Simulation summary

(100) MgCu$_2$SnSe$_4$ surface (space group C2/m, No. 12), 6.3 Å film by DFT (PBE) => ⟨d$_{NN}$⟩ 2.453 Å, geometric slab thickness excluding atomic radii 3.974 Å, minimum interatomic distance 2.324 Å